Simulation summary

Calculations on Ti on Hf's site next to interstitial H in HfO2 (Pca21) (charge 0, spin 1/2, about C1 symmetry, nucleus: H with 1 O at 0.97 Å, 1 Ti at 2.30 Å and 1 Hf at 2.43 Å, part of the defect, 2.3 Å from the atom with the most spin) with DD-PBE0 on HSE06 geometries (remark: the electron may be partly the host's own) yield an isotropic hyperfine constant a of the ¹H nucleus of 4.25 MHz, an axial component b of the ¹H hyperfine tensor (with A∥ = a + 2b) of 6.89 MHz and an integrated spin magnetization in the atom's Voronoi volume of 0.012 electrons.